Computed values

We ran DD-PBE0 on HSE06 geometries on Ge at the La position paired with Si at the La position in A-lanthanum oxide (charge +1, spin 1/2, about C1 symmetry, nucleus: La with 7 O at 2.33 to 2.76 Å, 3.44 Å from the atom with the most spin, mean of 2 alike) (remark: this charge is never the stable one; the isotropic part lacks core polarization) and found that its isotropic part of the ¹³⁹La hyperfine tensor is 17.5 MHz and its anisotropic ¹³⁹La hyperfine coupling constant b (A∥ = a + 2b) is 2.02 MHz.